DFT results

Q: What does HSE06 give for ZnHgGeTe4 (C2)?
A: The computed band gap is 0.90 eV.

Q: What does PBEsol+SOC give for the CoCuAl (100) surface (P2₁/m, monoclinic) (15.4 Å thin film)?
A: The computed band gap is 0.00 eV.

Q: What does HSE06 give for the (010) surface of Ni6GaAl5 (Cmmm) (18.3 Å film)?
A: The workfunction is 4.84 eV.

Q: What does PBEsol give for Hf substituting for Ti (next to 12 Co, 2 Ta and 2 Ti) in Ti3TaCo8 (P-4m2) (1 in 6)?
A: The lattice constant a is 4.669 angstrom, the lattice parameter c is 6.605 angstrom, the ⟨d⟩ from the doped site to its 16 NNs is 2.801 angstrom and the per-atom volume change ΔV/V0 is 1.313 %.

Q: What does r2SCAN give for Al substituting for B (next to 3 N) in B₅N₄As (Imm2, orthorhombic) (site fraction 1/25) (remark: doubtful: the cell isn't fully relaxed)?
A: The density of states N(E) averaged over approximately EF ± 0.4 eV is 0.013 states/eV per atom.

Task: estimate the r²SCAN+SOC result for the (10-11) surface of CaZn2Bi2 (P-3m1) (7.0 Å film).
Answer: density of states N(E) averaged over approximately EF ± 0.2 eV 0.051 states/eV per atom

Task: estimate the PBEsol result for Mn substituting for Cu (next to 10 Cu and 2 Ni) in NiCu8 (I4/mmm) (1 in 24).
Answer: lattice constant a 7.548 angstrom, lattice parameter c 3.555 angstrom, ⟨d⟩ from the doped site to its 12 NNs 2.520 angstrom and per-atom volume change ΔV/V0 0.700 %

Task: estimate the HSE06 result for NaAcFeH₆ (P3m1, trigonal).
Answer: computed widest gap in the density of states around EF 2.939 eV and computed electronic gap between occupied and empty levels 2.939 eV